{"compound": "BaIn3Sn", "space_group": "Imm2", "method": "r2SCAN", "colour CIELAB (L*)": 82, "colour CIELAB (a*)": 0.00, "colour CIELAB (b*)": -2, "colour CIELAB (C*)": 2}
{"compound": "Na2PtS2", "space_group": "Cmc21", "method": "r2SCAN", "hole mass (along a) [m_e]": 0.84, "hole mass (along c) [m_e]": 3.0, "hole mass (along b) [m_e]": 8.9}